Au3InS2 (Pmma, orthorhombic)
functional: DFT (PBEsol)
formation energy: 0.02 eV/atom

LaLuScAlO6 (R3)
functional: MACE-MPA-0 (machine-learned potential)
bulk modulus: 121 GPa